Computed values

Ag (space group Fm-3m) was studied in r2SCAN+SOC (remark: doubtful), where its density of states within about 0.4 eV of the Fermi level equals 0.285 states/eV per atom.
Within MS-B86bl, neutral antisite Ag on the In sublattice in AgInBi (space group F-43m) (supercell size: 24 atoms) (remark: doubtful) is found to have a density of states within about 0.4 eV of the Fermi level of 0.486 states/eV per atom.
A neutral Pd vacancy (site 3 of 3) in LaPd6Cu6 (space group C2/m) (26-atom cell) was studied in N12, where its density of states within about 0.4 eV of the Fermi level equals 0.333 states/eV per atom.
Neutral antisite Nb on the Ta sublattice in ordered Ta0.5Nb0.5Al (space group P4/mmm) (supercell size: 32 atoms) was studied in TM, where its density of states within about 0.4 eV of the Fermi level equals 0.489 states/eV per atom.
Pd substituting for V in B2 VRu (space group Pm-3m) (25% Pd) was studied in LDA, where its density of states within about 0.4 eV of the Fermi level equals 0.931 states/eV per atom.
Ni2AuCuN (space group P4/mmm) was studied in LDA, where its density of states within about 0.4 eV of the Fermi level equals 0.609 states/eV per atom.
Cu substituting for Au in Zr2PdAu (space group P4/mmm) (substituted fraction x = 1/8) was studied in r2SCAN, where its density of states within about 0.4 eV of the Fermi level equals 0.966 states/eV per atom.
A neutral vacant P site in Ba4SnP (space group P4/mmm) (supercell size: 24 atoms) was studied in r2SCAN, where its density of states within about 0.4 eV of the Fermi level equals 0.605 states/eV per atom.
Within r2SCAN+SOC, BaMg4Ge3 (space group P4/mmm) is found to have a density of states within about 0.4 eV of the Fermi level of 0.134 states/eV per atom.
Within optB88-vdW, Nb6Ag3Hg (space group Amm2) is found to have a density of states within about 0.4 eV of the Fermi level of 0.627 states/eV per atom.
Mo substituting for vanadium (site 2 of 2) in ZrV2 (space group P63/mmc) (substituted fraction x = 1/24) was studied in r2SCAN, where its density of states within about 0.4 eV of the Fermi level equals 1.567 states/eV per atom.
Within PBEsol, Ir5RhSn8 (space group P1) is found to have a density of states within about 0.4 eV of the Fermi level of 0.545 states/eV per atom and an energy of mixing from Rh3Sn4 and Ir3Sn4 in the C2/m structure of -1.724 meV/atom.